Calculated properties

We ran optB88-vdW//rev-vdW-DF2 on the reaction Ir(acac)(CO)2* → Ir(CO)2* + acac* on Ir(111) precovered with 11.2 Al per nm² (1.61 nm² cell, acac: acetylacetonate) (remark: the same calculation in rev-vdW-DF2 missed its lab check on clean surfaces' barriers; the surface itself rearranges; a bond is so stretched that an adsorbate may be little more than its pieces; the layer rearranges into a higher form than its reference, and a lower one may exist; it may split as it lands; the search may have missed a lower arrangement of the layer; no saddle was found on the path) and found that its energy of the proposed path's top above the adsorbed reactant is 0.06 eV.